crystal & symmetry & system & method & remark & result \\
\hline
BaZnAgGe₂ & I-4m2 & - & r2SCAN+D3(BJ) & - & average DOS within approximately ±0.2 eV of the Fermi level 0.269 states/eV per atom \\
CaB₂C₂ & Pnnm & - & PBEsol & - & average DOS within approximately ±0.2 eV of the Fermi level 0.078 states/eV per atom; G_VRH 106.7 GPa; modulus of elasticity (Hill average) 251.1 GPa; isotropic Poisson ratio (VRH) 0.177; longitudinal acoustic velocity (polycrystalline average) 10.18 km s⁻¹; shear sound speed (polycrystalline) 6.375 km s⁻¹ \\
FeIr₂Al₃ & P4/mmm & - & HSE06 & - & average DOS within approximately ±0.2 eV of the Fermi level 0.169 states/eV per atom; highest spin magnetic moment among all atomic sites 0.139 μ_B \\
CuIn2SnBi & P3m1 & on the lattice of AuIn2SnBi & rVV10 & - & average DOS within approximately ±0.2 eV of the Fermi level 0.559 states/eV per atom \\
La₂AlSi₂ & Immm & - & MS0 & - & average DOS within approximately ±0.2 eV of the Fermi level 0.653 states/eV per atom \\
AlAgCu₂ & P2/m & constrained to the NiAgCu₂ lattice & MS0 & - & average DOS within approximately ±0.2 eV of the Fermi level 0.283 states/eV per atom; average Fermi velocity 9.163 10⁵ m/s \\
Cu₅Sn & R32 & - & optB88-vdW & - & average DOS within approximately ±0.2 eV of the Fermi level 0.280 states/eV per atom \\
ScMgAl & Imma & - & AM05 & - & average DOS within approximately ±0.2 eV of the Fermi level 0.969 states/eV per atom \\
ordered Ba₀.₅Ca₀.₅ & Fd-3m & - & LDA & doubtful & average DOS within approximately ±0.2 eV of the Fermi level 1.461 states/eV per atom; average Fermi velocity 2.021 10⁵ m/s \\
BaIn₂ & Fd-3m & - & MS-PBEl & - & average DOS within approximately ±0.2 eV of the Fermi level 0.606 states/eV per atom \\
Y2TeSe & R3m & +1.5% uniaxial strain along [11-20] & HSE12s & - & average DOS within approximately ±0.2 eV of the Fermi level 0.110 states/eV per atom; energy relative to the unstrained structure 1.641 meV per atom; σ (uniaxial, tension positive) 1.325 GPa \\
Ti2Au2CuZnAl2 & P-4m2 & - & HSE06 & - & average DOS within approximately ±0.2 eV of the Fermi level 0.378 states/eV per atom \\